Calculated properties

Formula, Symmetry, Method, Result
Rh₂Li₂C, P4/mmm, r²SCAN, elongation of the equilibrium shape 1; flatness of the equilibrium shape 1.77; mean surface energy of the equilibrium shape 1.40 J/m²; formation energy of a 5 nm particle -0.035 eV per atom; sphericity of the equilibrium shape 0.90
calcite-type magnesium carbonate, -, r²SCAN, elongation of the equilibrium shape 1; flatness of the equilibrium shape 1.48; share of the equilibrium shape on its main form of face 93 %; mean surface energy of the equilibrium shape 0.65 J/m²; formation energy of a 5 nm particle -2.160 eV per atom; sphericity of the equilibrium shape 0.81